Q: What does HISS give for Mg on Si's site next to interstitial H in β-Si3N4 [P63/m] (net spin 1 μB at charge 0 and 0 μB at charge -1, in a metastable form at charge 0)?
A: The offset ΔQ of the potential energy curve minima for charge states 0 and -1 is 1.14 amu^½ Å and the largest atomic displacement between the 0 and -1 charge states is 0.11 angstrom.

Task: estimate the rev-vdW-DF2 result for the dissociation of adsorbed H2 into 2 adsorbed H atoms on Ir(211) at an EtCp coverage of 2.2 nm⁻² (cell cross-section 1.82 nm^2) (remark: this method missed its lab check on clean surfaces' barriers; any barrier to entering the layer is left out; the saddle is mainly another motion than the bond's breaking).
Answer: transition-state energy relative to the gas-phase reactant 0.00 eV

Task: estimate the rev-vdW-DF2 result for Ti3 cluster adsorbed on monolayer MoTe2 (most stable configuration found, no reaction with the surface) (remark: the same calculation in r2SCAN+rVV10 missed its lab check; a cluster changed between flat and heaped in this method).
Answer: binding energy per atom relative to isolated adatoms (positive = bound) 1.21 eV, energy to remove one atom from the cluster as an isolated adatom 2.61 eV, formation energy per atom relative to the bulk metal 2.15 eV and mean adsorption energy per atom relative to free atoms (positive = exothermic) 3.23 eV

Q: What does r2SCAN give for β-Ga2O3 (C2/m) with substitutional P_Ga at a concentration of 3.2×10²¹ cm⁻³ (8.33% of Ga sites) (periodically repeated neutral dopants, site with 4 O neighbors and point symmetry m, r2SCAN lattice constants of the pristine host, no SOC) (remark: not checked against measurements)?
A: The computed EC − EV of the undoped host is 2.965 eV.

Q: What does ωB97X-D3(BJ) give for the transition state of the gas-phase ligand exchange AlF3 + Si(CH3)3(N(CH3)2) → Al(N(CH3)2)F2 + SiF(CH3)3 (on the S = 0 spin surface)?
A: The imag. freq. (abs. value) is 134 cm-1 and the total Hirshfeld charge of the reactant 1 fragment is -0.15 e.

Task: estimate the r2SCAN+rVV10 on rev-vdW-DF2 geometries result for an ordered monolayer of the thiol C6HF5S (R-SH → RS* + ½ H2, R = pentafluorophenyl) on bare Ta(110) (remark: not checked against measurements; a small difference, which magnifies errors; at one density or more, a packing with broken molecules is lower, so the layer may not last).
Answer: reaction energy ΔEr per molecule inserted into the monolayer (from 3.72 to 4.35 molecules/nm², negative if downhill) -3.3 eV

Task: estimate the harmonic transition-state theory on optB88-vdW//rev-vdW-DF2 result for the surface reaction Al(C2H5)3I_ads → Al(C2H5)2I_ads + C2H5_ads at the Al/Sc-terminated (111) surface of Al3Sc (remark: the same calculation in rev-vdW-DF2 missed its lab check on barriers; an adsorbate has partly split; the barrier may be far too high, as the top wasn't joined to the reactant; no saddle, as the path falls straight to the products).
Answer: log10 kb (s⁻¹ per site, unit coverages) at 300 °C 2.6

Task: estimate the r2SCAN+rVV10 result for the reaction WF4* → WF3* + F* (further dissociation; following WF6 → WF5* + F* and then WF5* → WF4* + F*; the grafted W is bonded to four W of the surface) on W(110) surface, no adsorbates or surface termination groups (periodic surface cell, 1.13 nm²).
Answer: d(W–F) at the TS (bond cleaved) 2.45 angstrom and lower limit of the transition-state imaginary frequency 220 cm-1

Task: estimate the G0W0@ωB97X-D3(BJ)//ωB97X-D3(BJ) result for gaseous WCl5(PMe3) (name: pentachloro(trimethylphosphine)tungsten) (remark: not checked against measurements).
Answer: electron binding energy of occupied level 25, numbered downward from the highest with degenerate levels taken together 25.4 eV

Q: What does HSE06 on r2SCAN geometries give for InN (P63mc) with S on 2.78% of the N sites (8.9×10²⁰ cm⁻³) (periodic array of neutral dopants, at the undoped r2SCAN lattice, no spin-orbit coupling) (remark: this method missed its lab check)?
A: The increase in the optical gap ΔEg,opt (undoped host, rigid bands, equal electron density) is 1.732 eV, the rigid-band conductivity effective mass of the pure host at the same free-electron density is 0.383 m₀ and the unscreened free-carrier plasma energy from rigid filling of the undoped host's conduction bands to the same electron concentration is 1.79 eV.

Q: What does harmonic transition-state theory on r2SCAN+rVV10//rev-vdW-DF2 give for the reaction AlCl2* + NiCl2* → AlCl3* + NiCl* on Al-terminated Ni2Al3(10-11) (remark: the same calculation in rev-vdW-DF2 missed its lab check on barriers; the path may rise further; only an estimate, as no saddle converged)?
A: The log10(kf/s⁻¹) at 200 °C, per site at unit coverages is 5.5, the log10(kf/s⁻¹) at 300 °C, per site at unit coverages is 6.7, the log10(kf/s⁻¹) at 400 °C, per site at unit coverages is 7.5 and the log10 kb (s⁻¹ per site, unit coverages) at 300 °C is 4.1.

Q: What does r2SCAN on HSE06 geometries give for B on Ga's site next to Li on Ga's site in wurtzite GaN [P63mc] (charge -1, spin 1/2, about C1 symmetry, nucleus: Ga with 4 N at 1.93 to 2.01 Å, 2.01 Å from the atom with the most spin) (remark: the isotropic part lacks core polarization; in a test radical the isotropic part was over 25% off the all-electron value)?
A: The isotropic hyperfine parameter a(⁶⁹Ga) is -96.4 MHz and the anisotropic part (A∥ − a_iso)/2 of the ⁶⁹Ga hyperfine interaction is -1.59 MHz.